Computed values

BaPt₂CuAgAu (Pma2, No. 28), 2/2 superlattice by HSE06 => electronic density of states near the Fermi level (within about 0.4 eV) 0.229 states/eV per atom
CrCu₂In (Fm3̄m, No. 225) by WC => electronic density of states near the Fermi level (within about 0.4 eV) 0.542 states/eV per atom, spin polarization near the Fermi level 19.60 %, maximum atom-resolved spin moment 2.973 μB, magnetocrystalline anisotropy energy (positive for an easy axis) 0.000 meV atom⁻¹, magnetocrystalline anisotropy energy per unit volume (positive values favor an easy axis) 0.000 MJ/m³, orbital part of the moment on the most strongly magnetic element -0.034 μB
ScInTe2 (P-3m1), 1 + 1 superlattice by WC => electronic density of states near the Fermi level (within about 0.4 eV) 0.203 states/eV per atom
Ca2Pt2Zn (Immm) by r2SCAN+SOC => electronic density of states near the Fermi level (within about 0.4 eV) 0.365 states/eV per atom
B82-Zr₂Al by LDA => electronic density of states near the Fermi level (within about 0.4 eV) 0.927 states/eV per atom
YPtPdIn (P6₃mc, No. 186) by LDA => electronic density of states near the Fermi level (within about 0.4 eV) 0.533 states/eV per atom
AgInSTe (R3m, No. 160) by PBEsol => electronic density of states near the Fermi level (within about 0.4 eV) 0.342 states/eV per atom
ordered YSi₁.₅Ge₁.₅ (C2/m, No. 12), 2/2 superlattice by HSE06 => electronic density of states near the Fermi level (within about 0.4 eV) 0.295 states/eV per atom
W4B3C3 (Amm2), 1 + 1 superlattice by v2-sregTM (remark: doubtful: the cells may differ in a second way, such as a distortion that only some of them made, so their differences needn't come from the stated change) => electronic density of states near the Fermi level (within about 0.4 eV) 0.364 states/eV per atom
VZnAl₂ (I4̄m2, No. 119) by r2SCAN => electronic density of states near the Fermi level (within about 0.4 eV) 0.541 states/eV per atom
In2AlGaN2As2 (Pm), 1 + 1 superlattice by LDA => electronic density of states near the Fermi level (within about 0.4 eV) 0.103 states/eV per atom
Lu2NiIrAl4 (Amm2), 1 + 1 superlattice by r2SCAN => electronic density of states near the Fermi level (within about 0.4 eV) 0.453 states/eV per atom
HfTiGe4 (Amm2) by MS2 => electronic density of states near the Fermi level (within about 0.4 eV) 0.346 states/eV per atom
CdZn2BiSb (P3m1), 1 + 1 superlattice by r2SCAN-L => electronic density of states near the Fermi level (within about 0.4 eV) 0.300 states/eV per atom
InGaBiAs (P4̄m2, No. 115), 2/2 superlattice by vdW-DF3-opt1 => electronic density of states near the Fermi level (within about 0.4 eV) 0.147 states/eV per atom
TiNbAl2 (P4/mmm), 3 + 3 superlattice by r2SCAN (remark: doubtful: the k-mesh, or the interpolation on it, may be too coarse) => electronic density of states near the Fermi level (within about 0.4 eV) 0.587 states/eV per atom
UPt₄Sn (F4̄3m, No. 216) by PBEsol => electronic density of states near the Fermi level (within about 0.4 eV) 1.415 states/eV per atom, spin polarization near the Fermi level 64.89 %, maximum atom-resolved spin moment 1.893 μB
Cr3Si-type Nb₃Rh by WC => electronic density of states near the Fermi level (within about 0.4 eV) 0.934 states/eV per atom
HfZrNi₂Au₂Al₂ (P3m1, No. 156), 3/3 superlattice by r2SCAN-L => electronic density of states near the Fermi level (within about 0.4 eV) 0.469 states/eV per atom
WBC (P2/m, No. 10), 1/1 superlattice by PBEsol => electronic density of states near the Fermi level (within about 0.4 eV) 0.305 states/eV per atom, Voigt–Reuss–Hill shear modulus 257.7 GPa, polycrystalline Young's modulus (Hill) 625.0 GPa, Voigt-Reuss-Hill Poisson ratio ν_VRH 0.213, longitudinal acoustic velocity (polycrystalline average) 7.391 km/s, vt (polycrystal) 4.464 km/s
aluminium antimonide (P6₃/mmc, No. 194) by sX-LDA => electronic density of states near the Fermi level (within about 0.4 eV) 0.309 states/eV per atom
SrIr₂B₂ (Fddd, No. 70) by PBEsol => electronic density of states near the Fermi level (within about 0.4 eV) 0.193 states/eV per atom
RuSn2 (I4/mcm) by SCAN => electronic density of states near the Fermi level (within about 0.4 eV) 0.641 states/eV per atom
TaVIr₂ (P4/mmm, No. 123), 1/1 superlattice by vdW-DF-C09 => electronic density of states near the Fermi level (within about 0.4 eV) 0.842 states/eV per atom
Ti₂CoAl₂ (I4mm, No. 107) by GAM => electronic density of states near the Fermi level (within about 0.4 eV) 0.898 states/eV per atom
TaTi (Pm3̄m, No. 221), 1/1 superlattice by MS-B86bl => electronic density of states near the Fermi level (within about 0.4 eV) 1.770 states/eV per atom
ordered RuSi₀.₅Ge₀.₅ (Fm3̄m, No. 225), 1/1 superlattice by EV93 => electronic density of states near the Fermi level (within about 0.4 eV) 0.179 states/eV per atom
AgAuC2O6 (R-3), 1 + 1 superlattice by MS-B86bl (remark: doubtful: the average over energy may be far from the value at the Fermi level itself, and can even change the other way) => electronic density of states near the Fermi level (within about 0.4 eV) 0.491 states/eV per atom
Co₄Ni₄N (Pmm2, No. 25), 2/2 superlattice by HSE06 => electronic density of states near the Fermi level (within about 0.4 eV) 0.238 states/eV per atom, spin polarization near the Fermi level -4.86 %, maximum atom-resolved spin moment 2.005 μB
CoCuNiSi₃ (R3m, No. 160) by r2SCAN => electronic density of states near the Fermi level (within about 0.4 eV) 0.441 states/eV per atom
Y₂Ag₂SiGe (P6̄m2, No. 187), 1/1 superlattice by r2SCAN+SOC => electronic density of states near the Fermi level (within about 0.4 eV) 0.330 states/eV per atom
A15 Cr3Rh (Pm-3n) by PBEsol => electronic density of states near the Fermi level (within about 0.4 eV) 1.432 states/eV per atom